First-principles data

RPBE ΔSCF on r2SCAN+rVV10 geometries run on Mo(110), with half a layer of O in threefold hollows (2×1), surface Mo atom (bonded to O and 10 Mo, and to N of the adsorbate; 0.9 Å below the adsorbate-free surface's top heavy atom) beside the adsorbed product of the step SiH3(NiPr2) → SiH3* + NiPr2*, coverage 0.89 per nm² (remark: its lab check passed, but had no case like this; the product may have lower forms) finished: Mo 3d5/2 BE (vs. EF, one-point calibration to experiment) = 228.17 eV, ΔBE(Mo 3d5/2) vs. the substrate peak = 0.28 eV